P substituting for Si at the coincidence interface of Si-terminated NiSi2(111) with Ti-terminated TiN(111), substituting on the most open Si site, one solute atom per 0.88 nm², matched at 7:12 surface cells, rotated by 10.9°, TiN strained by -2.8% and -2.8% / r²SCAN (remark: not checked against measurements; an idealized interface, with no sites tried inside the TiN) / energy of the segregated solute minus that of the solute on a substitutional site in bulk NiSi₂ -0.92 eV